Calculated properties

Q: What does HSE give for ZnTiSc [No. 129]?
A: The theoretical band gap is 0.00 eV.

Task: estimate the HSE result for Rh₃Cu [No. 123].
Answer: theoretical band gap 0.00 eV

Task: estimate the HSE result for Al₅CoY [No. 123] (under uniaxial strain of +3% in the [100] direction, other dimensions fixed).
Answer: theoretical band gap 0.00 eV

Task: estimate the rev-vdW-DF2 result for Pb5SnTe6 [C2/m].
Answer: theoretical band gap 0.62 eV

Task: estimate the GGA-PBEsol result for GaB₂N₂P [No. 119] ((110) plane strained biaxially by -1.5%).
Answer: theoretical band gap 0.62 eV

Q: What does r2SCAN-L give for In₅MgO₈ [No. 216]?
A: The theoretical band gap is 0.00 eV.

Q: What does r²SCAN give for NbTl₃O₄ [No. 44]?
A: The theoretical band gap is 2.85 eV.

Task: estimate the r²SCAN result for Cr₄NbHf [No. 216].
Answer: theoretical band gap 0.00 eV